Calculated properties

Within r2SCAN + Boltzmann transport with a constant mean free path, Ni₃SrGe₂ (P6₃/mmc) (geometry optimized at the r²SCAN level) (remark: not checked against measurements) is found to have a Δρ⊥/ρ0 (orbital, averaged over three axes, Bλ = 100 T·nm) of 1.9 %, a Δρ⊥/ρ0 (orbital, averaged over three axes, Bλ = 1000 T·nm) of 41 %, a three-axis-averaged longitudinal orbital magnetoresistance at Bλ = 100 T·nm of 1.1 % and a three-axis-averaged longitudinal orbital magnetoresistance at Bλ = 1000 T·nm of 8.9 %.
A Zn atom (neighbours O at 1.88, 1.89 and 1.93 Å; nearest metal Ga at 2.77 Å; 2.05 Å from the defect) at an O vacancy (charge +2; the missing O was bonded to 1 In and 3 Zn; nearest metals Zn at 1.9 Å, Zn at 2.1 Å, In at 2.2 Å, Zn at 2.5 Å and Zn at 3.6 Å) in amorphous In-Ga-Zn-O (In:Ga:Zn = 1:1:4) was studied in HSE06 on r2SCAN geometries (remark: such values missed their lab check; a learned potential made the glass), where its ⁶⁷Zn C_Q equals 52.7 MHz and its quadrupolar asymmetry equals 0.23.
adsorption structure of SF₆ on bare, non-hydroxylated m-HfO₂(-111) (0.76 intact molecules per nm²) was studied in ωB97M-V//r2SCAN+rVV10 (remark: not checked against measurements), where its adsorption energy, defined as E(adsorbate/surface) − E(surface) − E(free adsorbate) equals -0.44 eV.
Within ωB97M(2)//PBE0-D3(BJ), the gas-phase reaction ZnH2 + HF → ZnHF + H2 (remark: not checked against measurements; the barrier from the reactants' complex may be much higher) is found to have a ΔH‡ (298 K), one step, relative to separated reactants of 33.7 kJ mol⁻¹.
An In atom (bonded to 5 O; 3.66 Å from the defect) at an O vacancy holding one H (charge +1; as H on metal; the missing O was bonded to 2 In and 1 Ga; nearest metals Ga at 1.9 Å, In at 2.1 Å, In at 2.5 Å, Ga at 3.3 Å and In at 3.7 Å) in low-density amorphous InGaZnO₄ (4.75 g/cm³) was studied in HSE06 on r2SCAN geometries (remark: such values missed their lab check, which had only other elements; a learned potential made the glass), where its C_Q(¹¹⁵In) equals 108 MHz.
Within transition-state theory on ωB97M-V//r2SCAN+rVV10, the reaction OH* + BuSH → SBu* + H2O (BuSH = butanethiol) on 4H-SiC(0001), with one OH on each top Si atom (0.98 nm² cell, gas at 10 Pa) (remark: r2SCAN+rVV10 missed its lab check on sticking probabilities; a higher saddle may lie on the way; on the hexagonally stacked one of this polytype's two terraces) is found to have a common logarithm of the net per-site reaction rate in s⁻¹ at 150 °C, competition from other reactions ignored of -38.4, a common logarithm of the net per-site reaction rate in s⁻¹ at 250 °C, competition from other reactions ignored of -31.5, a common logarithm of the net per-site reaction rate in s⁻¹ at 350 °C, competition from other reactions ignored of -26.9 and a common logarithm of the net per-site reaction rate in s⁻¹ at 450 °C, competition from other reactions ignored of -23.5.
Within rev-vdW-DF2, AlI on Al-terminated Al₃Ta(110) (remark: the surface itself rearranges; some starts fell apart, so it may be short-lived) is found to have a shortest adsorbate-surface Al-Al bond length of 2.48 Å, a shortest interfacial Al–Ta bond, adsorbate Al to surface Ta of 2.63 Å, a shortest interfacial I–Al bond, adsorbate I to surface Al of 3.11 Å and an Al–I bond distance in the adsorbate of 2.62 Å.
Within r2SCAN+rVV10, an isolated slab with 6 metal-atom layers built from bulk P42/nmc Hf₀.₅Zr₀.₅O₂ in the (110) orientation (Miller indices referred to a 3.6 × 3.6 × 5.2 Å cell, alternating Hf and Zr planes, 2 HCl adsorbed per 26 Å² cell on each surface) (remark: not checked against measurements; it may have no barrier to the lower form; sensitive to the arrangement of H; only metastable; the k-mesh can miss a band edge) is found to have an ionization energy averaged over both surfaces of 8.09 eV, an electron affinity referenced to the mean vacuum level of the two surfaces of 4.12 eV and a calculated bandgap energy (counting any surface states) of 3.98 eV.
Within HSE, substitutional Al on the Si site adjacent to substitutional F on the O site in alpha-quartz silica (P3₂21) (charge +1, spin 1/2, about C1 symmetry, nucleus: F with 1 Si at 1.68 Å and 1 Al at 1.81 Å, part of the defect, 2.77 Å from the atom with the most spin) (remark: HSE06, which gave the structure, may spread the hole too far; in a test radical the isotropic part was over 25% off the all-electron value) is found to have an a_iso(¹⁹F) of -10.5 MHz and an anisotropic ¹⁹F hyperfine constant b (A∥ = a + 2b) of 1.32 MHz.
Within ωB97M-V//ωB97X-D3(BJ), gaseous CoCl(PMe3) (name: chloro(trimethylphosphine)cobalt) (remark: not checked against measurements; a ground state's spin is unsure) is found to have an electron affinity (adiabatic) of 0.29 eV.
GaN (wurtzite), Mg content 8.33% and Ti content 8.33% of cation sites (fully relaxed, one Ga₄₀Mg₄Ti₄N₄₈ SQS, uniform switching through the layered hexagonal (P6_3/mmc) structure) was studied in HSE06 on r2SCAN+rVV10 geometries (remark: not checked against measurements), where its energy barrier for polarization reversal equals 356.9 meV per formula unit.
Within optB88-vdW//r2SCAN+rVV10, the reaction [C4H9S]* + HfCl4 → Cl* + [C4H9S]HfCl3 at a full inhibitor layer of butanethiol (bound by BuSH → C4H9S* + H*; 5.1 per nm²), less one molecule per cell, on clean TiSi₂(001) with the C54 structure (lateral cell area: 1.57 nm²) (remark: not checked against measurements; the separated products may be too high; the slab has a lower form) is found to have a ΔEr for non-interacting reactants going to non-interacting products of 1.60 eV.
Within PBE0-D3(BJ)/SMD//B3LYP-D4, the aqueous cleavage of the Sb-O bond of Sb(OH)2-OSb(OH)2 (a cluster model of the native oxide of a III-V compound of Sb) by HF2⁻ (associative attack at 1 molar etchant, with 3 more water molecules included explicitly) (remark: this method missed its lab check; no saddle was found, so a constrained structure stands in for it) is found to have a free energy of the third transition state (Sb-O bond breaking) with respect to the isolated reactants at 25 °C of 17.6 kJ mol⁻¹.
Within GGA-PBEsol, Ru_2/TiN(111)-Ti (clean surface, Ti-terminated) (lowest-energy 2D structure, lying flat) (remark: includes a change of the slab's own moment; the slab's magnetism may be an artefact) is found to have a closest Ru···Ru contact within the cluster of 2.97 Å, a distance to the nearest surface Ti atom of 2.33 Å, a net Bader charge of the cluster of -1.97 e, a μ_spin(cluster), Hirshfeld of 0.0 μB and a cluster–support adhesion energy, E_adh (gas-phase cluster fixed in the adsorbed geometry as reference, positive for binding) of 12.84 eV.
zinc oxide (ZnO) (P6₃mc) (wurtzite, (10-10)[-12-10] shear, all other stress components relaxed) was studied in r²SCAN, where its deformation energy (21% strain in shear) equals 59.9 meV/atom, its deformation energy (24.5% strain in shear) equals 77.9 meV/atom, its deformation energy (26.2% strain in shear) equals 86.9 meV/atom and its deformation energy (28% strain in shear) equals 95.7 meV/atom.
Within GGA-PBEsol, Zn/Si co-substituted AlN in the layered hexagonal phase, kept flat, with cation-site fractions of 8.33% and 8.33%, respectively (epitaxially strained to the (0001) plane of the wurtzite phase at -2% biaxial strain, single Al₄₀Zn₄Si₄N₄₈ SQS) (remark: not checked against measurements) is found to have a unit-cell dimension a of 3.047 Å and a unit-cell parameter c of 4.625 Å.
nickel monoaluminide (NiAl) (Pm-3m) (tensile axis ∥ [100], all other σij = 0) was studied in RPBE, where its true stress σ at a tensile strain of 15% equals 7.73 GPa, its true stress σ at a tensile strain of 17.5% equals 8.80 GPa, its true stress σ at a tensile strain of 20% equals 9.90 GPa, its true stress σ at a tensile strain of 22.5% equals 11.0 GPa, its true stress σ at a tensile strain of 25% equals 12.6 GPa and its true stress σ at a tensile strain of 27.5% equals 14.6 GPa.
Within RPBE//rev-vdW-DF2, the loss of one H atom from adsorbed BH₂Cl to the Rh(111) surface, leaving BHCl* and H* (remark: no saddle was found on the path; further bonds break past the saddle; the top lies below the separated reactants or products) is found to have an energy barrier of the proposed pathway from the adsorbed reactant of -0.01 eV and a peak energy of the proposed reaction pathway with respect to the gaseous reactant of -1.45 eV.
Within r²SCAN, an O atom (bonded to 3 In; 3.95 Å from the defect) (the lower in coupling of 2 such) at interstitial H (charge +1; as a hydroxyl; nearest metals In at 2.6 Å, In at 2.6 Å, In at 2.7 Å, In at 3.1 Å and In at 3.3 Å) in amorphous In₂O₃ (remark: such values missed their lab check; a learned potential made the glass; the sign means little, as η is near 1) is found to have a ¹⁷O QCC (C_Q) of -2.91 MHz and a quadrupolar asymmetry of 0.97.
Within r²SCAN, O on N's site next to a vacancy of B in BN (F-43m) (in its lowest form at each charge) (remark: not checked against measurements) is found to have a lowest eigenvalue of the elastic dipole tensor in charge state -2, with the Fermi level at the VBM (positive for lattice expansion) of 3.7 eV, an intermediate principal value of the force dipole tensor (elastic dipole, positive for dilation of the crystal) in the -2 charge state, EF at the valence band top of 5.5 eV and a maximum eigenvalue of the elastic dipole tensor Pij for q = -2 and EF = E_VBM (positive = expansive) of 5.5 eV.
the reaction Si2Cl6* → 2 SiCl3* on Si-terminated hexagonal MoSi2(10-11) was studied in harmonic transition-state theory on rev-vdW-DF2 (remark: this method missed its lab check on barriers; a lower path, on which other bonds change too, may exist; only an estimate, as no saddle converged), where its log10(k1/s⁻¹), forward step, T = 200 °C equals -0.6, its log10(k1/s⁻¹), forward step, T = 300 °C equals 1.8, its log10(k1/s⁻¹), forward step, T = 400 °C equals 3.5, its log10 of the reverse reaction rate per site in s⁻¹ at unit coverages and 300 °C equals -5.3 and its log10 of the reaction probability per incident gas molecule at 300 °C equals -10.7.
Within ωB97M(2)//PBE0-D3(BJ), the gas-phase reaction SiF3(NHEt) → SiF3(NH2) + C2H4 (remark: not checked against measurements) is found to have a ΔH‡ (298 K), one step of 313.4 kJ mol⁻¹.
Within RPBE//r2SCAN+rVV10, the reaction O-SiMe3* + TiCl4 → O-TiCl3* + SiMe3Cl (inhibitor's displacement; following O-H* + SiMe3(NMe2) → O-SiMe3* + HNMe2; the grafted Si is bonded to one O of the surface) on hydroxylated α-Al₂O₃(0001) with 15.3 bridging OH/nm² (1.37 nm² slab cell) (remark: not checked against measurements; other bonds change too) is found to have an energy change on going from the separated reactants to the separated products of -0.53 eV, an energy of the adsorbed products relative to the separated reactants, before desorption of -0.44 eV and an energy required to desorb the gaseous product of -0.09 eV.
The reaction Hf(NMe2)4 → Hf(NMe2)3* + NMe2* (Hf(NMe2)4 = tetrakis(dimethylamido)hafnium) at a full inhibitor layer of butyl(dimethylamino)dimethylsilane (bound by SiMe2(nBu)(NMe2) → SiC8H20N* + ½ H2; 2.0 per nm²), less one molecule per cell, on clean W(110) surface (lateral cell area: 1.48 nm²) was studied in r2SCAN+rVV10 (remark: not checked against measurements), where its final-state energy with products adsorbed, relative to reactants at infinite separation equals -1.67 eV.
Ti replacing Zn, plus added H, near the interface of an amorphous HfO₂ layer on amorphous InGaZn₄O₇ (distance from interface 1 into the amorphous InGaZn₄O₇: 2.0 Å) was studied in HISS (remark: one site in one model; an unsure charge correction; not checked against measurements), where its ΔE of the passivation reaction with H₂ molecules as reference, EF = midgap of a-InGaZn₄O₇ (ΔE < 0 exothermic) equals -2.06 eV.
Within GGA-PBEsol, substitutional Zr on the Si site in β-silicon nitride (zero net charge) (remark: its small supercell probably lowers the symmetry) is found to have a Zr–N distance to the 3 nearest N neighbors of 1.99 Å, a Zr–N bond-stretching stiffness for each of the 3 N atoms closest to Zr of 17.7 eV/Å², a d(Zr–N) for the 4th nearest N atom of 2.02 Å and a k_stretch(Zr–N) for the 4th nearest N of 15.4 eV/Å².
Within PBE0-D3(BJ)/SMD//B3LYP-D4 with no outer waters, the reaction [Fe(H₂O)₆]³⁺ + C₆H₄O₂²⁻ ⇌ [Fe(C₆H₄O₂)(H₂O)₄]⁺ + 2 H₂O in aqueous solution (ligand, in any protonation state: catecholate) (remark: the same calculation in ωB97M-V/SMD missed its lab check; the method's mean absolute error on like measurements is 8.8 log units; a ligand is largely a radical, so the oxidation state is only formal) is found to have a log K for binding at 25 °C of 52.5.
The reaction Si-N + HF → Si-F + H-N of one molecule with one Si-N bond in hydrogenated amorphous silicon carbonitride (SiCN:H) with 21% H (modelled as Si46N32C26H28) (at one 1.79 Å bond picked as typical, with the attacked Si bonded to 3 N and 1 C, and the leaving N to 3 Si at angles of 116° and 120° to the bond) was studied in rev-vdW-DF2 on r2SCAN+rVV10 geometries (remark: not checked against measurements; the glass is a bond-switching model; this glass's gap and easiest reactions may be those of defects), where its energy of the unreacted molecule adjacent to the bond vs. the isolated molecule and guest-free glass equals -0.68 eV.
Within GGA-PBEsol, the band of the C-H stretch of CH3 bonded to N (one mode per cell) at the reacting site after the step Hf(NEtMe)4 → Hf(NEtMe)3* + NEtMe* on bare Si(100), with buckled dimers (p(2×2)) (1.2 nm² cell) (remark: not checked against measurements; the product may have lower forms; rough, from few k-points) is found to have an IR intensity per cell summed over both in-plane directions of 29 km/mol.
Within LAK + Boltzmann transport with a constant mean free path, niobium (Nb) (geometry optimized at the r²SCAN level) (remark: the same calculation in r2SCAN missed its lab check) is found to have an apparent carrier density 1/(e·abs(⟨RH⟩)) at 295 K of 6.61 ×10²² cm⁻³ and a Hall mobility μH at 295 K per nanometer of mean free path of 2.35 cm²/(V s).
Within PBE0-D3(BJ)/SMD//B3LYP-D4, the reaction of H₂O with Si(OH)₃(CH₂OH) in water to give CH₃OH and Si(OH)₄ (1 mol dm⁻³ in pure water, undissociated forms, no explicit solvent) (remark: checked against only a few measurements) is found to have a free-energy change ΔG from reactants to products at 25 °C of -114.0 kJ mol⁻¹.
Substitutional B on the O site in rutile germanium dioxide was studied in HSE, where its highest stable charge state equals 5 e and its minimum stable charge state equals -1 e.